Calculated properties

| formula | symmetry | system | theory | remark | result |
|---|---|---|---|---|---|
| magnesium monoxide | - | interstitial copper, charge +2, 1 unpaired electron, no free-carrier scattering, 1e20 defects/cm³ | PBEsol (partly with r2SCAN force constants) + T-matrix and Boltzmann transport | the same calculation in r2SCAN missed its lab check on dopants that give free carriers; the defect's scattering is probably a little low; leaves out scattering by the defect's spin or reorientation; may not be converged in the phonon mesh; rough, as an atom is too loosely held to be harmonic; sensitive to a small gap between the defect's levels | lattice thermal conductivity at 200 K 37.4 W/(m K); lattice thermal conductivity at 400 K 24.6 W/(m K); lattice thermal conductivity at 600 K 17.6 W/(m K) |
| ferroelectric t-PbZr₀.₅Ti₀.₅O₃(001) (P4mm) between (001)-oriented chromium plates with no voltage across them | - | 16 cation planes thick, ending in (Zr,Ti)O2 below and PbO above, ordered alloy, bcc Cr strained to fit the film, abrupt single-domain model, polarized away from the top interface, at the interface that the polarization points toward | r2SCAN+rVV10 | not checked against measurements | distance from the film's outermost cations to the electrode's first plane 1.78 Å; buckling of the electrode's first plane 0.01 Å; Bader charge of the nearer half of the electrode 1.41 e/nm²; mean Bader charge of the film's outermost O -1.30 e; greatest height of the film's O beyond its outermost cations -0.23 Å |
| cubic Y2O3 | Ia-3 | F on O's site next to a vacancy of O, charge 0, spin 1/2, about C1 symmetry, nucleus: Y with 6 O at 2.24 to 2.36 Å, 3.76 Å from the atom with the most spin | HSE06 | - | net spin on the atom (in its Voronoi cell) 0.097 electrons; net s spin on the atom (in its PAW sphere) 0.003 electrons; net p spin on the atom (in its PAW sphere) 0.015 electrons; net d spin on the atom (in its PAW sphere) 0.047 electrons; net f spin on the atom (in its PAW sphere) 0.003 electrons |
| LuAlSi | Cmcm, no. 63 | - | RPBE + Boltzmann transport | the same calculation in r2SCAN missed its lab check | electron mean free path at 295 K, as ρλ over the phonon-limited resistivity (along a) 10.8 nm; electron mean free path at 295 K, as ρλ over the phonon-limited resistivity (along b) 10.6 nm; electron mean free path at 295 K, as ρλ over the phonon-limited resistivity (along c) 13.8 nm; current-weighted electron mean free path at 295 K (along a) 12.3 nm; current-weighted electron mean free path at 295 K (along b) 11.2 nm; current-weighted electron mean free path at 295 K (along c) 16.0 nm |
| gaseous MgCp(iPr) | - | name: (cyclopentadienyl)(isopropyl)magnesium | binary-encounter-Bethe (BEB) theory on Hartree-Fock orbitals with an ωB97M-V threshold | not checked against measurements | total electron-impact ionization cross section at 70 eV 22.1 Å²; total electron-impact ionization cross section at 100 eV 21.2 Å²; total electron-impact ionization cross section at 200 eV 16.5 Å²; total electron-impact ionization cross section at 500 eV 9.52 Å²; total electron-impact ionization cross section at 1000 eV 5.73 Å² |
| a shorted capacitor of polar (Pca21) Hf0.5Zr0.5O2 (111) between Ru(0001) electrodes | - | 6 cation planes thick, ordered alloy, hcp Ru strained to fit the film, abrupt single-domain model, polarization counted from cubic fluorite, with Zn in place of all the outermost cations and 1 O removed for each outermost cation at its top interface, polarized toward the top interface | r2SCAN+rVV10 | not checked against measurements | out-of-plane electric field in the film (negative if it opposes the polarization) 5.2 MV/cm |
| gaseous Co(CO)2(NO)(py) | - | name: dicarbonyl(nitrosyl)(pyridine)cobalt | binary-encounter-Bethe (BEB) theory on G0W0 levels//ωB97X-D3(BJ) | not checked against measurements; spin-contaminated | electron-impact ionization rate coefficient (Maxwellian electrons, kT = 2 eV) 1e-15 m³/s; electron-impact ionization rate coefficient (Maxwellian electrons, kT = 3 eV) 6.1e-15 m³/s; electron-impact ionization rate coefficient (Maxwellian electrons, kT = 5 eV) 3.4e-14 m³/s; electron-impact ionization rate coefficient (Maxwellian electrons, kT = 10 eV) 1.7e-13 m³/s |
| an O vacancy in amorphous In-Nb oxide (In:Nb = 5:1) | - | - | HSE06 (relaxed in HSE06) | a learned potential made the glass; not checked against measurements; the RPA puts such levels lower in energy; single trapped electrons weren't searched, and may be lower in hybrids; at some sites another trap is over 1 eV lower | standard deviation over sites of the transition level (+2/0, with both charges kept at one site) 0.29 eV |